Simulation summary

[Hf(C3H4O3)(OH)2(H2O)3] dissolved in water, pentagonal bipyramidal, singlet, ligand bound by 1 alcohol O and 1 carboxyl O; ligand, in any protonation state: L-lactate by ωB97M-V/SMD//B3LYP-D4 with no outer waters => Wiberg bond order from Hf to the ligand's alcohol O 0.68, Wiberg bond index (WBI) for Hf–O(carboxyl) 0.45, lowest Hf–OH Wiberg bond index 0.72, WBI_max(Hf–OH) 0.84, lowest Hf–O(H2O) WBI 0.30, highest Wiberg bond index (WBI) between Hf and a coordinated water molecule 0.33